Calculated properties

CH3O/Al3Ta(110) adlayer system with Al termination, A = 1.4 nm² by RPBE//rev-vdW-DF2 (remark: not checked against measurements; the surface itself rearranges; may be far too high, as forms that rebuild the surface were set aside) → mean formation energy per adsorbate at 11.5 per nm², referenced to CH4(g), H2O(g) and H2(g) 0.96 eV, mean formation energy per adsorbate at 12.9 per nm², referenced to CH4(g), H2O(g) and H2(g) 1.16 eV
Si-terminated HfSi(210) (lattice parameters b < c < a) covered with atomic hydrogen, A = 1.07 nm² by RPBE//rev-vdW-DF2 (remark: not checked against measurements; the surface itself rearranges; at best metastable in rev-vdW-DF2) → adlayer formation energy per adsorbate at 23.4/nm², with gas-phase H2 as the reference state 0.12 eV